## gaseous Ru(dmae)⁻, anion of: (2-dimethylaminoethoxo)ruthenium
ωB97M-V//ωB97X-D3(BJ) results
lowest-energy spin multiplicity: 5

## Pca2₁ ZrO₂ with 6.25% Ti on the cation sites, (001) film at +1% biaxial strain, one quasi-random Zr30Ti2O64 cell, uniform polarization reversal with the polar and spacer layers swapping roles
r2SCAN+rVV10 results
remark: this method missed its lab check; the path passes a structure below both polar states; real films switch at far lower fields
intrinsic coercive field from the maximum slope of the switching path, forward: 22.6 MV/cm
Ec (intrinsic, max. path slope, backward): 18.1 MV/cm